crystal  space group  theory  result
Mg2Ir3Si  R-3m  r²SCAN  imaginary part of the dielectric constant due to interband transitions at 3 eV 16; imaginary part of the dielectric constant due to interband transitions at 5 eV 5.7
La2MgNiBi  P4/mmm  r2SCAN+rVV10  calculated band gap with SOC 0.00 eV
Au8Al2Si  Immm  r²SCAN  resistivity–mean free path product along the worst axis 17.3 ×10⁻¹⁶ Ω m²
Rb3PuO4  P2/c  r²SCAN  nearest-neighbour bond length d(Pu–O) 2.05 Å; nearest-neighbour bond length d(Rb–O) 2.69 Å
Gd2Pd2O5  P42/m  r2SCAN shifted to the HSE06 gap  static refractive index n(0) 2.44; electronic contribution to the dielectric constant 5.97; index of refraction at 589 nm 2.57; long-wavelength birefringence 0.194; birefringence Δn at 589 nm 0.257; V-number 14
K6Ti2O7  P21/c  r²SCAN  G 18.1 GPa; elastic modulus 46.7 GPa; Poisson's ratio (μ) 0.29; calculated density 2.57 g cm⁻³; modulus of hydrostatic compression 36.3 GPa; A^U 0.21
YNiZn4  Pmma  r²SCAN  real relative permittivity (n² − k²) at 633 nm -3.0; Im(ε) at 633 nm 16
Mg3Cu8Ag  P3m1  r²SCAN  width of the hyperbolic frequency range 0.00 eV; mean ε2 over 800–2500 nm (interband only, no Drude term) 35